Relaxed structures from a DFT study of the aqueous half-reaction [Cu(NH3)2(H2O)4]³⁺ + e⁻ ⇌ [Cu(NH3)2(H2O)4]²⁺

They can include metastable forms and fragments. Learned potentials proposed many of the starting structures.

A dissolved species (1 Cu, 14 H, 2 N and 4 O atoms, charge +3, singlet), relaxed in B3LYP-D4 in a continuum of water:
21
pbc="F F F"
Cu 0 -0.002 0
N 1.406 -0.421 -1.202
H 2.319 -0.257 -0.758
H 1.328 -1.397 -1.517
H 1.287 0.215 -2.001
N 0.68 -1.35 1.148
H 0.633 -2.269 0.688
H 1.647 -1.137 1.425
H 0.07 -1.343 1.975
O -0.618 1.342 -1.229
O 1.3 1.624 1.035
O -1.423 -1.522 -1.044
O -1.396 0.341 1.278
H -0.61 2.228 -0.817
H -1.543 1.171 -1.497
H 1.057 1.889 1.936
H 1.441 2.457 0.558
H -1.756 -1.288 -1.926
H -2.209 -1.796 -0.545
H -1.336 1.252 1.629
H -2.278 0.264 0.862

A dissolved species (1 Cu, 12 H, 2 N and 3 O atoms, charge +3, singlet), relaxed in B3LYP-D4 in a continuum of water:
18
pbc="F F F"
Cu 0.084 0.271 0.113
N 1.842 -0.245 -0.364
H 2.424 0.589 -0.53
H 2.205 -0.773 0.441
H 1.833 -0.845 -1.2
N -0.113 0.979 -1.63
H 0.048 0.245 -2.334
H 0.538 1.763 -1.777
H -1.085 1.311 -1.69
O -1.607 1.033 0.579
O -0.842 -1.699 -0.353
O 0.464 -0.257 1.916
H -1.506 1.855 1.102
H -2.12 0.416 1.14
H -1.812 -1.732 -0.357
H -0.562 -2.46 0.182
H -0.172 -0.938 2.216
H 0.383 0.488 2.546

A dissolved species (1 Cu, 14 H, 2 N and 4 O atoms, charge +3, singlet), relaxed in B3LYP-D4 in a continuum of water:
21
pbc="F F F"
Cu -0.002 0.002 0.005
N -0.886 1.681 0.025
H -1.109 1.865 1.012
H -0.261 2.414 -0.335
H -1.752 1.643 -0.527
N 0.067 0.15 -1.884
H 0.606 0.98 -2.162
H -0.882 0.189 -2.277
H 0.543 -0.701 -2.21
O -0.138 -0.07 1.922
O 0.906 -1.689 -0.119
O 2.072 1.034 0.214
O -2.028 -1.135 -0.106
H 0.743 -0.063 2.345
H -0.571 -0.899 2.206
H 1.742 -1.673 0.388
H 0.365 -2.408 0.264
H 2.332 1.354 1.092
H 2.843 0.542 -0.11
H -2.573 -1.167 0.696
H -2.018 -2.047 -0.439

A dissolved species (1 Cu, 14 H, 2 N and 4 O atoms, charge +3, singlet), relaxed in B3LYP-D4 in a continuum of water:
21
pbc="F F F"
Cu -0.027 -0.022 0.1
N -0.844 1.693 0.113
H -1.07 1.892 1.096
H -0.199 2.406 -0.251
H -1.709 1.674 -0.444
N 0.096 0.137 -1.785
H -0.845 0.201 -2.197
H 0.568 -0.704 -2.141
H 0.65 0.968 -2.033
O -0.189 -0.048 2.025
O 0.783 -1.762 0.126
O 2.084 0.85 0.562
O -2.1 -1.058 0.032
H 0.691 0.165 2.399
H -0.409 -0.947 2.341
H 0.27 -2.434 -0.365
H 1.695 -1.79 -0.227
H 2.31 1.72 0.196
H 2.849 0.287 0.361
H -2.28 -1.641 -0.723
H -2.324 -1.588 0.814

A dissolved species (1 Cu, 14 H, 2 N and 4 O atoms, charge +3, triplet), relaxed in B3LYP-D4 in a continuum of water:
21
pbc="F F F"
Cu -0.095 -0.085 -0.079
N -0.55 1.641 0.882
H 0.087 2.385 0.577
H -0.472 1.517 1.898
H -1.513 1.891 0.638
N 1.686 -0.179 0.882
H 2.235 0.666 0.686
H 1.525 -0.263 1.891
H 2.194 -1.004 0.545
O -1.04 -1.156 1.339
O 0.664 0.942 -1.634
O 0.276 -1.872 -1.02
O -1.876 -0.091 -1.11
H -0.881 -0.88 2.261
H -0.761 -2.091 1.295
H 1.317 1.631 -1.407
H 1.117 0.353 -2.266
H -0.393 -2.023 -1.713
H 1.138 -1.944 -1.467
H -2.001 0.698 -1.667
H -2.658 -0.137 -0.532

A dissolved species (1 Cu, 14 H, 2 N and 4 O atoms, charge +3, triplet), relaxed in B3LYP-D4 in a continuum of water:
21
pbc="F F F"
Cu -0.003 -0.015 -0.076
N -0.628 -0.309 1.826
H -0.318 0.479 2.404
H -0.244 -1.186 2.195
H -1.652 -0.359 1.827
N 1.928 -0.101 0.534
H 2.508 0.071 -0.294
H 2.145 -1.023 0.926
H 2.099 0.625 1.238
O -0.004 -1.981 -0.495
O 0.009 1.974 0.254
O 0.655 0.316 -1.996
O -1.948 0.011 -0.733
H -0.921 -2.303 -0.582
H 0.416 -2.562 0.166
H 0.658 2.439 -0.308
H -0.854 2.376 0.038
H 0.242 1.094 -2.412
H 0.462 -0.434 -2.586
H -2.539 0.622 -0.257
H -2.011 0.267 -1.671

A dissolved species (1 Cu, 14 H, 2 N and 4 O atoms, charge +3, triplet), relaxed in B3LYP-D4 in a continuum of water:
21
pbc="F F F"
Cu -0.028 -0.022 0.007
N 0.652 1.09 1.56
H 0.705 0.489 2.39
H 1.582 1.46 1.34
H -0.004 1.858 1.733
N 0.082 1.609 -1.197
H -0.209 1.311 -2.134
H 1.047 1.954 -1.223
H -0.545 2.344 -0.853
O -0.203 -1.656 1.235
O 1.87 -0.479 -0.486
O -1.913 0.484 0.516
O -0.723 -1.117 -1.58
H 0.609 -1.889 1.721
H -0.446 -2.457 0.737
H 2.182 -1.267 -0.003
H 1.966 -0.699 -1.432
H -2.518 0.532 -0.248
H -2.292 -0.193 1.108
H -0.183 -1.91 -1.752
H -1.631 -1.442 -1.44

A dissolved species with 12 outer waters (1 Cu, 38 H, 2 N and 16 O atoms, charge +3, triplet), relaxed in B3LYP-D4 in a continuum of water:
57
pbc="F F F"
Cu -0.636 0.366 0.513
N -1.129 1.82 1.857
H -0.399 2.536 1.853
H -1.212 1.407 2.796
H -2.024 2.245 1.579
N 1.203 0.285 1.396
H 1.763 1.079 1.061
H 1.1 0.331 2.412
H 1.684 -0.593 1.147
O -1.356 -1.109 1.699
O -0.095 1.804 -0.769
O -0.105 -1.142 -0.733
O -2.46 0.525 -0.425
H -1.512 -0.77 2.629
H -0.663 -1.826 1.807
H 0.871 2.059 -0.677
H -0.236 1.46 -1.702
H -0.77 -1.308 -1.45
H 0.776 -1.059 -1.189
H -3.019 1.257 -0.058
H -2.975 -0.313 -0.329
O -1.39 -0.067 4.131
H -0.569 -0.544 4.423
H -2.071 -0.263 4.791
O 2.094 2.184 -4.715
H 1.834 1.526 -5.379
H 1.263 2.617 -4.461
O 2.45 2.351 -0.356
H 2.916 1.991 -1.154
H 2.689 3.288 -0.302
O 3.431 1.164 -2.579
H 4.378 1.176 -2.786
H 2.969 1.532 -3.377
O 2.674 -2.204 0.653
H 3.598 -2.281 0.934
H 2.689 -1.915 -0.29
O -3.755 2.607 0.693
H -3.908 3.371 0.115
H -4.604 2.442 1.132
O 2.312 -1.191 -1.863
H 2.352 -1.789 -2.624
H 2.759 -0.352 -2.15
O 0.853 -1.518 4.578
H 1.694 -1.037 4.551
H 0.835 -2.056 3.752
O -0.619 0.894 -3.217
H -1.146 0.078 -3.099
H 0.189 0.608 -3.67
O -1.991 -1.6 -2.61
H -2.648 -1.871 -1.936
H -1.835 -2.385 -3.158
O 0.544 -2.907 2.181
H 0.33 -3.853 2.18
H 1.328 -2.794 1.59
O -3.379 -1.993 -0.162
H -4.267 -2.237 0.138
H -2.806 -2.025 0.63

A dissolved species with 12 outer waters (1 Cu, 38 H, 2 N and 16 O atoms, charge +3, singlet), relaxed in B3LYP-D4 in a continuum of water:
57
pbc="F F F"
Cu 1.104 -0.422 -0.409
N 2.669 -0.992 -1.326
H 3.512 -0.776 -0.752
H 2.607 -2.012 -1.522
H 2.688 -0.461 -2.202
N 1.49 -1.702 0.946
H 1.143 -2.613 0.628
H 2.493 -1.774 1.142
H 0.992 -1.418 1.813
O 0.84 0.877 -1.759
O 2.49 1.2 0.927
O -0.128 -2.189 -1.579
O -0.45 0.07 0.54
H 0.936 1.806 -1.358
H -0.088 0.841 -2.173
H 2.115 1.355 1.825
H 2.365 2.042 0.453
H -0.298 -1.975 -2.529
H -0.991 -2.488 -1.223
H -0.447 1.04 0.847
H -1.312 -0.054 0.007
O -0.668 -1.501 -4.182
H -0.997 -0.615 -3.909
H 0.126 -1.325 -4.71
O -1.503 0.771 -2.873
H -1.87 1.612 -3.186
H -2.09 0.452 -2.136
O 1.212 1.564 3.337
H 0.889 0.654 3.54
H 1.606 1.91 4.151
O 2.073 -3.796 -1.641
H 1.165 -3.409 -1.669
H 2.198 -4.223 -2.501
O 1.126 3.181 -0.604
H 0.448 3.162 0.116
H 1.009 4.011 -1.091
O -4.538 1.226 0.625
H -5.112 0.733 1.232
H -4.071 1.884 1.19
O -0.496 2.505 1.437
H 0.035 2.36 2.255
H -1.407 2.764 1.717
O -3.098 3.103 2.115
H -3.258 3.018 3.07
H -3.365 4.011 1.901
O 4.707 -0.307 0.558
H 5.494 0.181 0.273
H 4.044 0.379 0.81
O -2.691 -0.215 -0.7
H -3.412 0.254 -0.201
H -2.874 -1.182 -0.677
O 0.304 -1.018 3.483
H -0.665 -1.077 3.504
H 0.606 -1.589 4.207
O -2.679 -2.952 -0.658
H -2.775 -3.393 0.201
H -3.199 -3.487 -1.279
